At the r²SCAN+rVV10 level, orthorhombic niobium osmium telluride (NbOsTe₄) (space group Pmn2₁, orthorhombic) shows a Fermi-level density of states of 0.38 per eV per atom.
At the DFT (r2SCAN) level, monoclinic intermetallic Cu₁₁Ga₉ (space group P2/m, monoclinic) shows a V/N of 13.7 Å3/atom.
At the r²SCAN shifted to the HSE06 gap level, monoclinic K₂B₁₂F₁₂ (space group C2/c, monoclinic) shows a long-wavelength refractive index of 1.56, a high-frequency dielectric constant of 2.44, a n at 589 nm of 1.58, a birefringence Δn at long wavelengths of 0.001, a birefringence at 589 nm of 0.001 and an Abbe coefficient of 53.
According to r²SCAN + SOC, orthorhombic rubidium silver silicide (Rb₃AgSi₄) (space group Pmmn, orthorhombic) has a valence-band spin splitting of 0.00 meV, an α (VB spin splitting) of 0.00 eV Å, a conduction-band spin splitting Δc of 0.00 meV and a coefficient α of the linear-in-k spin splitting in the conduction band of 0.00 eV Å.
At the DFT (r2SCAN) level, tetragonal intermetallic NbV₄Cr₅ (space group P4/mmm, tetragonal) shows an electric field gradient Vzz at Nb of -2.39 ×10²¹ V/m², a Nb-site field-gradient asymmetry parameter of 0.00, a magnitude of the Nb quadrupole coupling constant of 18.5 MHz and a highest zero-field quadrupole resonance frequency of the Nb nuclei of 3.08 MHz.
According to hybrid DFT (HSE06), orthorhombic BaVOF₄ (space group Pca2₁, orthorhombic) has a calculated bandgap energy of 3.09 eV.
According to DFT (r2SCAN), orthorhombic intermetallic TaW₂ (space group Fmmm, orthorhombic) has a mean Bader effective charge QB of Ta of 0.47 e and a mean Bader effective charge QB of W of -0.23 e.
According to DFT (r2SCAN), tetragonal intermetallic TmCr₄Al₈ (space group I4/mmm, tetragonal) has a largest sphere-integrated spin magnetic moment (4f moments omitted) of 2.86 Bohr magnetons and an energy of the lowest competing magnetic order relative to the lowest altermagnetic order of -206 meV per magnetic atom.
At the DFT (r2SCAN) level, SrMnSbF (space group P4/nmm) shows a Bader volume averaged over Sr sites of 18.3 Å³, a Bader volume averaged over Mn sites of 15.8 Å³, a Bader volume averaged over Sb sites of 39.5 Å³ and a Bader volume averaged over F sites of 14.8 Å³.
At the DFT (r2SCAN) level, monoclinic intermetallic Nb₁₀Mo (space group C2/m, monoclinic) shows a real relative permittivity (n² − k²) at 633 nm of -3.8 and a dielectric loss factor ε″ at 633 nm wavelength of 22.
According to DFT (r2SCAN), rhombohedral calcium neodymium bismuth oxide (Ca₂NdBiO₆) (space group R3, rhombohedral) (remark: 4f levels left out) has a calculated bandgap energy of 2.65 eV.
At the r²SCAN+U level, trigonal BaMnTeO₆ (space group P312, trigonal) shows an E_hull of 0.0 meV/atom, a crystal density of 5.23 g/cm^3 and a formation energy E_f calculated with spin–orbit coupling (SOC) of -2.038 eV per atom.
At the DFT (r2SCAN) level, Ba2Cr3As2O2 (space group I4/mmm) shows a Fermi-level density of states of 0.40 per eV per atom.
At the DFT (r2SCAN) level, K2U3N6 (space group C2/m) shows a heat of formation of -1.28 eV per atom.
According to DFT (r2SCAN), cristobalite-He II (HeSiO₂) has a NN Si–O separation of 1.60 Å and a NN He–O separation of 2.89 Å.
At the DFT (r2SCAN) level, tetragonal titanium manganese ruthenium germanide (TiMnRuGe) (space group I4̄m2, tetragonal) shows a stiffness matrix element C11 of 258 GPa, a stiffness matrix element C12 of 103 GPa, a stiffness matrix element C13 of 156 GPa, a stiffness matrix element C33 of 185 GPa, a stiffness matrix element C44 of 99.6 GPa and a stiffness matrix element C66 of 74.3 GPa.
At the DFT (r2SCAN) level, orthorhombic KCaNb₂O₆F (space group Imma, orthorhombic) shows a conduction-band effective mass of 0.86 m_0.
According to DFT (r2SCAN), tetragonal SrCoPH (space group P4/nmm, tetragonal) has a heat of formation of -0.80 eV per atom.
According to hybrid DFT (HSE06), monoclinic strontium silver magnesium fluoride (SrAg₂MgF₆) (space group P2₁/c, monoclinic) has a calculated direct gap Eg^dir of 4.28 eV and a calculated Eg^SOC of 4.09 eV.
At the DFT (r2SCAN) level, monoclinic copper aluminum selenide (CuAl₅Se₈) (space group C2, monoclinic) shows a stiffness matrix element C11 of 87.2 GPa, a stiffness matrix element C12 of 35.5 GPa, a stiffness matrix element C13 of 12.0 GPa, a stiffness matrix element C22 of 70.2 GPa, a stiffness matrix element C23 of 35.0 GPa and a stiffness matrix element C33 of 87.3 GPa.
According to DFT (r2SCAN), rhombohedral chromium titanium telluride (CrTi₃Te₆) (space group R3̄, rhombohedral) has a total magnetic moment per atom of 0.60 Bohr magnetons per atom.
At the hybrid DFT (HSE06) level, monoclinic indium chromium chloride (In₄CrCl₇) (space group C2/m, monoclinic) shows a calculated band gap in one spin channel of 2.00 eV.
According to r²SCAN+rVV10, orthorhombic Sn₃SbTe₂ (space group Immm, orthorhombic) has a Bader volume averaged over Sn sites of 25.5 Å³, a Bader volume averaged over Sb sites of 33.1 Å³ and a Bader volume averaged over Te sites of 36.0 Å³.
At the DFT (r2SCAN) level, triclinic Pr₂MoB₂O₉ (space group P1̄, triclinic) shows a 5d-projected electron count per Pr site in the occupied bands of 1.1, an occupied Pr 5d band center relative to the valence band maximum of -2.99 eV, a 4d-projected electron count per Mo site in the occupied bands of 3.4, an occupied Mo 4d band center relative to the valence band maximum of -4.26 eV, a 2p-projected electron count per B site in the occupied bands of 1.0 and an occupied B 2p band center relative to the valence band maximum of -4.28 eV.